Task: estimate the MS1 result for Ca7Mg2SN5 (P1) (distant dopant pair) (remark: doubtful: it includes the strain energy of another functional's geometry).
Answer: defect–defect interaction energy (negative if attractive) 0.107 eV

Q: What does LDA give for Ag5SnP2Se8 (P1) (distant dopant pair) (remark: doubtful: it includes the strain energy of another functional's geometry)?
A: The defect–defect interaction energy (negative if attractive) is -0.608 eV.

Task: estimate the LAK result for Mg7PbGe4 (C2/m) (two dopants in close proximity) (remark: doubtful: it includes the strain energy of another functional's geometry).
Answer: defect–defect interaction energy (negative if attractive) -0.036 eV

Q: What does SG4 give for Nb3W9S16Cl2Te6 (Cm) (distant dopant pair) (remark: doubtful: it includes the strain energy of another functional's geometry)?
A: The defect–defect interaction energy (negative if attractive) is -0.868 eV.

Q: What does HSE12s give for Zr6Ni2Si5Ge (P1) (two dopants in close proximity) (remark: doubtful: it includes the strain energy of another functional's geometry)?
A: The defect–defect interaction energy (negative if attractive) is -0.006 eV.

Task: estimate the r²SCAN result for YMg7C8N16 (C2/m) (middle dopant–dopant configuration) (remark: doubtful).
Answer: defect–defect interaction energy (negative if attractive) -2.037 eV

Task: estimate the r2SCAN+D3(BJ) result for Ga8BiSe7 (Aem2) (distant dopant pair) (remark: doubtful: the cell, or its vacuum, may be too small for this result).
Answer: defect–defect interaction energy (negative if attractive) -0.031 eV

Task: estimate the HSE06 result for Mg5PbNb2Ir8 (Cmmm) (middle pair) (remark: doubtful: it includes the strain energy of another functional's geometry).
Answer: defect–defect interaction energy (negative if attractive) 0.720 eV

Q: What does HSE06 give for Rh6Sn6SbS5 (P1) (distant dopant pair) (remark: doubtful: it includes the strain energy of another functional's geometry)?
A: The defect–defect interaction energy (negative if attractive) is -0.266 eV.

Task: estimate the r2SCAN+SOC result for Ta8Nb2C7S (Cm) (close pair) (remark: doubtful: it includes the strain energy of another functional's geometry).
Answer: defect–defect interaction energy (negative if attractive) -0.590 eV

Task: estimate the HISS result for Ca5LaAg4Ga2 (Cmmm) (two dopants in close proximity) (remark: doubtful: it includes the strain energy of another functional's geometry).
Answer: defect–defect interaction energy (negative if attractive) -0.094 eV

Q: What does r²SCAN give for Ga6Al2P2SiSb5 (P1) (two dopants in close proximity) (remark: doubtful: the reference from which the result counts may be unsound)?
A: The defect–defect interaction energy (negative if attractive) is 0.185 eV.